Tl2ThF6 (P-62m) (element: F) was studied in PET-MAD, harmonic, on a structure that the potential relaxed and DFT didn't, where its √⟨u²⟩ per Cartesian direction for F at T = 298 K (machine-learned force field) equals 0.144 Å.